Simulation summary

r²SCAN predicts that In₅P₄Sb (space group I4̄, No. 82) has a calculated density of 4.967 g/cm³, an average distance from each atom to its closest neighbor of 2.585 Å, a lattice parameter a of 9.530 Å, a c lattice constant of 6.036 Å and an average distance from the P site to its 4 nearest neighbors of 2.571 Å.
MACE-MPA-0 (machine-learned potential) gives Ir₃Rb₂CsO₆ (space group Cm, No. 8) an enthalpy of formation of -0.88 eV per atom.